Within PBEsol, Si: the Si(001) surface with 1 Al, 2 O and 1 H added, structure 1793cb is found to have a total energy change from the initial state of 0.96 eV.